DFT results

* Hf1 N4 Sc3 in Pm-3m, no. 221: r2SCAN meta-GGA bulk modulus 234 GPa
* Ag2 Ge1 S3 Te1 Zn1 in Cm, no. 8: r2SCAN meta-GGA bulk modulus 58 GPa
* Co6 Cr1 Ga5 in Cmmm, no. 65: r2SCAN meta-GGA bulk modulus 182 GPa
* Al2 C1 S1 in I-42d, no. 122: r2SCAN+rVV10 bulk modulus 123 GPa